Calculated properties

r²SCAN+rVV10 gives a surface Ni atom (bonded to 6 Al and 3 Ni, and to O of the adsorbate; 0.2 Å below the adsorbate-free surface's top heavy atom; one of 2 alike) beside intact adsorbed O3 on bare NiAl(110) (coverage 1.08 per nm²) (remark: at best metastable, as a reacted form is lower) a minimum Ni–Al bond length of 2.31 angstrom, a Ni-Al bond length (max) of 2.65 angstrom, a shortest Ni-Ni bond distance of 2.72 angstrom, a maximum bond distance r_max(Ni–Ni) of 2.76 angstrom and a Ni(surface)-O(adsorbate) bond distance of 1.97 angstrom.